DD-r2SCAN predicts that a vacancy of Ga in beta-Ga2O3 (space group C2/m) (on the Ga site with 4 O neighbours at a mean 1.84 Å, net spin 2 μB at charge -1 and 1 μB at charge -2, in a metastable form at charge -2) (remark: one charge is never the lowest (negative U); the host also self-traps holes; such barriers missed their lab check, and real ones can be far lower) has a Marcus barrier height for hole trapping at the defect with charge -2 of 0.52 eV.

DD-r2SCAN gives Zr on Hf's site next to a vacancy of O in monoclinic HfO2 (space group P21/c) (on the O site with 4 Hf neighbours at a mean 2.20 Å, net spin 0 μB at charge 0 and 1 μB at charge -1) (remark: such barriers missed their lab check, and real ones can be far lower) a Marcus barrier for electron capture in charge state 0 of 0.01 eV.

DD-r2SCAN predicts that the vacancy-Sn pair (V_Ga–Sn_Ga) in wurtzite GaN (total magnetization (μB): 2 for q = 0, 1 for q = -1) (remark: such barriers missed their lab check, and real ones can be far lower) has a Marcus barrier for electron capture in charge state 0 of 0.59 eV and a Marcus barrier height for hole trapping at the defect with charge -1 of 0.55 eV.

DD-r2SCAN predicts that the C-Ga pair (Cᵢ–Ga_Si) in Si-I (total spin moment of 0 μB in the +1 charge state and 1 μB in the 0 charge state, with a metastable structure in the 0 charge state) (remark: it has rearranged away from the named sites; other motions may carry the capture; one vibration describes it poorly; from an extrapolated curve; such barriers missed their lab check, and real ones can be far lower) has a Marcus barrier height for hole trapping at the defect with charge 0 of 0.09 eV.

HSE06 hybrid DFT predicts that a Re-on-Si substitution in α-quartz SiO₂ (space group P3₂21, No. 154) (total magnetization (μB): 1 for q = +2, 2 for q = +1) (remark: such barriers missed their lab check, and real ones can be far lower) has a Marcus barrier height for hole trapping at the defect with charge +1 of 0.02 eV.

HISS gives substitutional Au in diamond-cubic Ge (total magnetization (μB): 1 for q = 0, 0 for q = -1) (remark: the spin is unsure; other motions may carry the capture; such barriers missed their lab check, and real ones can be far lower) a Marcus barrier height for hole trapping at the defect with charge -1 of 0.12 eV.

HISS predicts that a S-on-O substitution in bixbyite In₂O₃ (space group Ia-3, No. 206) (total magnetization (μB): 0 for q = +2, 1 for q = +1) (remark: a lower electronic state was found; one charge is never the lowest (negative U); the host also self-traps holes; from an extrapolated curve; such barriers missed their lab check, and real ones can be far lower) has a Marcus barrier height for hole trapping at the defect with charge +1 of 0.00 eV.

HSE06 hybrid DFT predicts that the vacancy-Ti pair (V_C–Ti_Si) in 4H-SiC (space group P6₃mc, No. 186) (hk pair with h on the C sublattice and k on the Si sublattice, net magnetic moment 0 μB when the charge is +2 and 1 μB when it is +1) (remark: such barriers missed their lab check, and real ones can be far lower) has a Marcus barrier for electron capture in charge state +2 of 1.90 eV, a height of the crossing point above the initial-state minimum in the configuration coordinate diagram, hole capture at q = +1 of 0.11 eV and a Marcus barrier height for hole trapping at the defect with charge +1 of 0.11 eV.

HSE06 hybrid DFT predicts that an Al vacancy in α-Al₂O₃ (space group R-3c, No. 167) (total magnetization (μB): 1 for q = -2, 0 for q = -3) (remark: the carrier changes its orbital on the way; such barriers missed their lab check, and real ones can be far lower) has a Marcus barrier height for hole trapping at the defect with charge -3 of 0.07 eV.

HSE06 hybrid DFT gives an Ir-on-In substitution in zinc blende InP (space group F-43m, No. 216) (total magnetization (μB): 0 for q = +2, 1 for q = +1) (remark: such barriers missed their lab check, and real ones can be far lower) a Marcus barrier for electron capture in charge state +2 of 1.00 eV, a height of the crossing point above the initial-state minimum in the configuration coordinate diagram, hole capture at q = +1 of 0.03 eV and a Marcus barrier height for hole trapping at the defect with charge +1 of 0.02 eV.

HISS gives Ge on N's site in beta-Si3N4 (space group P63/m) (on the N site with 3 Si neighbours at a mean 1.73 Å, net spin 0 μB at charge +1 and 1 μB at charge 0) (remark: one charge is never the lowest (negative U); other motions may carry the capture; such barriers missed their lab check, and real ones can be far lower) a Marcus barrier height for hole trapping at the defect with charge 0 of 1.34 eV.

r2SCAN meta-GGA gives the vacancy-Zn pair (V_O–Zn_Ga) in ZnGaInO₄ (space group P2/m, No. 10) (ordered cations, at the O site with nearest neighbours 2 Ga + 2 Zn (d_avg = 1.99 Å), spin moment 1 μB in the 0 charge state and 0 μB in the -1 charge state) (remark: one charge is never the lowest (negative U); one charge would lose its carrier to a band; from an extrapolated curve; such barriers missed their lab check, and real ones can be far lower) a Marcus barrier for electron capture in charge state 0 of 0.28 eV and a Marcus barrier height for hole trapping at the defect with charge -1 of 0.24 eV.